With r2SCAN+rVV10, we obtain for a single Ir adatom at a close-packed step of Al(100) (remark: the adatom is metastable, as it's lower once it enters or rearranges the surface) a d(Al)_min at the bottom of the step of 2.34 Å and an unsigned Hirshfeld atomic spin moment at the foot of the step of 0.00 μ_B.